Computed values

| compound | space group | functional | bulk modulus (Reuss bound) at 300 K calculated with r²SCAN [GPa] |
|---|---|---|---|
| CaHfN2 | R-3m | r2SCAN, Reuss's bound at 300 K | 173.9 |